First-principles data

the gas-phase reaction PtCl2(cod) → PtCl(cod) + Cl, cod: 1,5-cyclooctadiene by PBE0-D3(BJ) => length of the Pt-Cl bond to the dissociating ligand before dissociation 2.287 Å, sum of Wiberg-Mayer bond orders to the leaving ligand 0.53, reciprocal of the compliance constant of the bond that breaks 216 N/m, q_Bader(leaving ligand) in the reactant -0.49 e, vertical bond dissociation energy, electronic energy only 382 kJ mol⁻¹
the gas-phase reaction PtCl2(PMe3)2 → PtCl(PMe3)2 + Cl by PBE0-D3(BJ) => length of the Pt-Cl bond to the dissociating ligand before dissociation 2.309 Å, sum of Wiberg-Mayer bond orders to the leaving ligand 0.49, reciprocal of the compliance constant of the bond that breaks 201 N/m, q_Bader(leaving ligand) in the reactant -0.54 e, vertical bond dissociation energy, electronic energy only 419 kJ mol⁻¹
gas-phase reaction PtCl2(tmeda) → PtCl(tmeda) + Cl, tmeda: tetramethylethylenediamine by PBE0-D3(BJ) => length of the Pt-Cl bond to the dissociating ligand before dissociation 2.276 Å, sum of Wiberg-Mayer bond orders to the leaving ligand 0.56, reciprocal of the compliance constant of the bond that breaks 218 N/m, q_Bader(leaving ligand) in the reactant -0.53 e, vertical bond dissociation energy, electronic energy only 418 kJ mol⁻¹